Calculated properties

Sn_Ga-H complex near the a-Al2O3/a-InGa3Zn2O8 interface, 6.3 Å into the amorphous InGa3Zn2O8 from interface 1 / HISS (remark: one site in one model; one charge is only metastable; includes a wider rearrangement of the stack; its depth differs with its charge; the same calculation in HSE06 missed its lab check) / transition level above valence band of amorphous InGa3Zn2O8 (+2/+1) 5.18 eV
an O vacancy with added S near the interface of amorphous HfO2 on amorphous InGa3Zn2O8, 0.7 Å into the amorphous InGa3Zn2O8 from interface 1 / HISS (remark: one site in one model; a metastable level in HSE06; includes a wider rearrangement of the stack; the same calculation in HSE06 missed its lab check) / transition level above valence band of amorphous InGa3Zn2O8 (+1/0) 1.95 eV